Computed values

Q: What does PET-OMat-S (machine-learned potential) give for Sc<sub>2</sub>AuGa<sub>3</sub> in P3m1, #156?
A: The formation enthalpy is -0.66 eV/atom.